According to r2SCAN+D3(BJ), CO2 in C2/c (at 6 GPa) has an effective mass of electrons of 0.69 m₀.
At the PBEsol level, RbCuCaS2 in Cmme (remark: doubtful) shows an effective mass of electrons of 0.83 m₀.
At the LAK level, O5SeSn in C2/c shows an effective mass of electrons of 0.42 m₀.
According to r2SCAN, Cs2CuKRb2Sb2 in R-3m has an effective mass of electrons of 0.22 m₀.
At the vdW-DF-C09 level, CsScH2P2O8 in P21/c (+3% uniaxial strain along [100]) shows an effective mass of electrons of 5.09 m₀.
At the PBEsol level, I6K2MgPb in Fm-3m shows an effective mass of electrons of 0.25 m₀.
At the r2SCAN level, BeN2Pb in I-42d shows an effective mass of electrons of 0.10 m₀.
According to PBEsol, O16SeSr2TeV4 in C2/m (at 3 GPa) has an effective mass of electrons of 1.18 m₀.
At the SCC-DFTB+LJ (tight binding) level, C18H10S4 in P-1 (at 6 GPa) shows an effective mass of electrons of 0.96 m₀.
At the r2SCAN level, C4F2O2Tl in P-1 (+1.5% axial strain in the [010] direction) shows an effective mass of electrons of 1.20 m₀.
At the r2SCAN level, CsF6Os in R-3m (remark: doubtful: two programs disagree under PBEsol) shows an effective mass of electrons of 5.41 m₀.
At the WC+SOC level, Se2TeZn3 in I-4m2 (+3% axial strain in the [100] direction) shows an effective mass of electrons of 0.06 m₀.
According to TM, ordered Sn0.5Ge0.5S0.5Te0.5 in Pm (-3% axial strain in the [010] direction) (remark: doubtful: the gap is so narrow that the bands may be inverted) has an effective mass of electrons of 0.30 m₀.
According to r2SCAN, Se2SnSr in Cm has an effective mass of electrons of 0.22 m₀.
According to r2SCAN, S2Sn in Fd-3m has an effective mass of electrons of 0.42 m₀.
According to r2SCAN, BeCdO4Si in I-4 (at the lattice parameters of BeCdGeO4) has an effective mass of electrons of 0.43 m₀.